CuAu-I Ga₀.₅Al₀.₅As, point defect In_{Ga}, atomically ordered alloy by HSE06 => In–As nearest-neighbour bond length for charge 0 2.59 Å, In off-site displacement, q = 0 0.00 Å